Calculated properties

compound; symmetry; system; functional; volume [Å³/atom]
Sm-La compound SmLa; No. 166; +0.75% uniaxial strain along [1-100]; DFT-PBE; 37.3
indium gallium antimonide In₂Ga₃Sb₅; No. 160; -; DFT-PBEsol; 31.0
aluminum gallium nitride Al₅Ga₂N₇; No. 160; -; DFT-PBEsol; 10.7
Ga3Al5N8; Cm; -0.5% biaxial strain in the (001) plane; MACE-MPA-0 (machine-learned potential); 11.0
strontium bismuth selenide Sr₂Bi₂Se₅; No. 164; -; rev-vdW-DF2; 29.7
Cr₄Pb₂O₉F₂; No. 12; -; PBE+U; 12.2
W₂TeO₉; No. 164; -; MACE-MPA-0 (machine-learned potential); 14.2
Mg₂Cd₂Se₃Te; No. 156; +2.4% biaxial strain in the (0001) plane; DFT-PBE; 30.9